{"formula": "Mn₂IrSi", "sg": "F-43m, no. 216", "xc": "r2SCAN", "lightness in the CIE L*a*b* color space": 76, "a*": -3, "CIE b*": 3, "C*_ab": 4}
{"formula": "NbCrMn₄", "sg": "F-43m, no. 216", "xc": "r2SCAN", "lightness in the CIE L*a*b* color space": 80, "a*": 0.00, "CIE b*": 0.00, "C*_ab": 0.00}
{"formula": "TiFeAs", "sg": "P4/nmm, no. 129", "xc": "r2SCAN", "lightness in the CIE L*a*b* color space": 79, "a*": 2, "CIE b*": 5, "C*_ab": 6}
{"formula": "WRuB", "sg": "Pnma, no. 62", "xc": "r2SCAN", "lightness in the CIE L*a*b* color space": 79, "a*": 3, "CIE b*": -1, "C*_ab": 3}
{"formula": "Sr₂PdPtN₂", "sg": "Pmmm, no. 47", "xc": "r2SCAN", "lightness in the CIE L*a*b* color space": 59, "a*": 5, "CIE b*": 4, "C*_ab": 7}
{"formula": "Y2RuGa6", "sg": "P-3m1", "xc": "r2SCAN", "lightness in the CIE L*a*b* color space": 79, "a*": 1, "CIE b*": -1, "C*_ab": 1}
{"formula": "Sr3Pt8In", "sg": "R3m", "xc": "r2SCAN", "lightness in the CIE L*a*b* color space": 79, "a*": 1, "CIE b*": 3, "C*_ab": 3}
{"formula": "SrEuTe2", "sg": "R-3m", "xc": "r2SCAN+rVV10", "lightness in the CIE L*a*b* color space": 53, "a*": 0.00, "CIE b*": -8, "C*_ab": 8}
{"formula": "Cu3MgTe4", "sg": "P-43m", "xc": "r2SCAN", "lightness in the CIE L*a*b* color space": 57, "a*": 41, "CIE b*": 38, "C*_ab": 56}
{"formula": "TiFeRh4Zn2", "sg": "P4/mmm", "xc": "r2SCAN", "lightness in the CIE L*a*b* color space": 80, "a*": 0.00, "CIE b*": -3, "C*_ab": 3}
{"formula": "La6CoNiSn2", "sg": "I4/mmm", "xc": "r2SCAN", "lightness in the CIE L*a*b* color space": 75, "a*": 2, "CIE b*": -5, "C*_ab": 6}
{"formula": "Mg₂Rh₅AlSi₂", "sg": "P4/mbm, no. 127", "xc": "r2SCAN", "lightness in the CIE L*a*b* color space": 76, "a*": 1, "CIE b*": 8, "C*_ab": 8}
{"formula": "RhCuZn₆", "sg": "Pmm2, no. 25", "xc": "r2SCAN", "lightness in the CIE L*a*b* color space": 81, "a*": 3, "CIE b*": 7, "C*_ab": 8}
{"formula": "Ca₂Ge₂Bi", "sg": "P4/mbm, no. 127", "xc": "r2SCAN+rVV10", "lightness in the CIE L*a*b* color space": 79, "a*": -7, "CIE b*": 2, "C*_ab": 7}
{"formula": "YMg₇", "sg": "P-6m2, no. 187", "xc": "r2SCAN", "lightness in the CIE L*a*b* color space": 91, "a*": 0.00, "CIE b*": 7, "C*_ab": 7}
{"formula": "Pt₂SnSb", "sg": "Pmma, no. 51", "xc": "r2SCAN", "lightness in the CIE L*a*b* color space": 84, "a*": -2, "CIE b*": 8, "C*_ab": 8}
{"formula": "Sc2Fe3Rh", "sg": "P63/mmc", "xc": "r2SCAN", "lightness in the CIE L*a*b* color space": 77, "a*": 4, "CIE b*": 1, "C*_ab": 4}
{"formula": "ScFePt2", "sg": "P4/mmm", "xc": "r2SCAN", "lightness in the CIE L*a*b* color space": 78, "a*": -2, "CIE b*": 0.00, "C*_ab": 2}
{"formula": "ScSnSe₃", "sg": "Cmc2₁, no. 36", "xc": "r2SCAN+rVV10", "lightness in the CIE L*a*b* color space": 65, "a*": -1, "CIE b*": 2, "C*_ab": 2}
{"formula": "ZrTa₅Ru₆", "sg": "P2/m, no. 10", "xc": "r2SCAN", "lightness in the CIE L*a*b* color space": 78, "a*": 1, "CIE b*": -2, "C*_ab": 2}
{"formula": "Ni₈In₂As", "sg": "P4/mmm, no. 123", "xc": "r2SCAN", "lightness in the CIE L*a*b* color space": 82, "a*": 1, "CIE b*": 9, "C*_ab": 9}
{"formula": "Ag₄Zn", "sg": "I4/m, no. 87", "xc": "r2SCAN", "lightness in the CIE L*a*b* color space": 97, "a*": -6, "CIE b*": 18, "C*_ab": 19}
{"formula": "Mg₃Ag₃Zn₂", "sg": "Immm, no. 71", "xc": "r2SCAN", "lightness in the CIE L*a*b* color space": 90, "a*": -2, "CIE b*": 0.00, "C*_ab": 2}
{"formula": "Ti₂PdSi₂", "sg": "C2/m, no. 12", "xc": "r2SCAN", "lightness in the CIE L*a*b* color space": 76, "a*": 0.00, "CIE b*": 3, "C*_ab": 3}